First-principles data

Ir(111) with one fcc-bound O atom per four top-layer Ir atoms (2×2 periodicity), surface Ir atom (bonded to 9 Ir, and to Cl of the adsorbate; 1.2 Å below the adsorbate-free surface's top heavy atom) beside intact adsorbed Si2Cl6, 0.98 nm⁻² coverage | RPBE ΔSCF on r2SCAN+rVV10 geometries (remark: its lab check passed, but had no case like this; at best metastable, as a reacted form is lower) | core-level Ir 4f7/2 binding energy (from the Fermi level, calibrated to one measured line) 60.22 eV | core-level Ir 4f7/2 binding-energy shift (relative to the substrate's own line) -0.59 eV